{"compound": "F-terminated α-Al2O3(0001) (10.2 F/nm²)", "system": "ligand transfer F* + HCl → Cl* + HF, which hands Cl to a top Al atom (originally bonded to 2 O and 2 F), cell area 1.37 nm²", "method": "r2SCAN+rVV10", "remark": "the starting site has a lower form", "new Cl–Al bond length in the product [Å]": 2.06}
{"compound": "α-AlF3(01-12) with a single AlF3 ad-unit", "system": "ligand transfer F* + SiCl4 → Cl* + SiFCl3, which hands Cl to the added Al atom (originally bonded to 5 F), cell area 1.92 nm²", "method": "r2SCAN+rVV10", "remark": "the product has a lower form", "new Cl–Al bond length in the product [Å]": 2.06}